Compound  Symmetry  Case  Method  Remark  Result
Hf3Si3N8  R3, No. 146  -  HSE06@PBE  -  computed Eg^dir 4.022 eV
In2GaSb3Se9  -  free-standing 2D crystal  GLLB-SC  doubtful  me* 0.35 m_0
ScSbSe2Te  R3m  -  MACE-MPA-0+D3(BJ) (machine-learned potential)  -  ΔEf -0.87 eV atom⁻¹
ordered HgS0.25Te0.75  P-4m2, No. 115  -  PET-MAD-S 1.6 (machine-learned potential)  -  cell volume per atom 33.0 Å3/atom